Computed values

Formula & Case & Theory & Remark & Valence band maximum of the slab's upper half relative to vacuum [eV] & Local LUMO energy in the slab's upper half (vacuum level as zero) [eV] \\
\hline
Cl adsorbed on clean Ge(100)-p(2×2) with tilted dimers, 7.8 atoms/nm² & simulation cell with a 1.28 nm² cross-section parallel to the surface & r2SCAN+rVV10 & a rebuilt layer, which a real surface needn't reach; this method missed its lab check on level shifts & -6.43 & -5.51 \\
fluorinated anatase TiO2(101), with 5.2 terminal F and 5.2 bridging F per nm², after adsorbing 6.9 HF per nm² & simulation cell with a 1.16 nm² cross-section parallel to the surface & r2SCAN+rVV10 & a rebuilt layer, which a real surface needn't reach & -9.32 & -6.46 \\
α-Al$_{2}$O$_{3}$(1-102) following HBr adsorption on the bare surface to θ = 8.2 nm⁻² & simulation cell with a 1.22 nm² cross-section parallel to the surface & HSE06//r2SCAN+rVV10 & a rebuilt layer, which a real surface needn't reach & -8.04 & -3.43 \\
O-covered GaAs(110) at a coverage of 4.4 O atoms/nm², starting from the clean surface & simulation cell with a 1.35 nm² cross-section parallel to the surface & HSE06//r2SCAN+rVV10 & a rebuilt layer, which a real surface needn't reach; r2SCAN+rVV10 missed its lab check on level shifts & -5.43 & -3.61 \\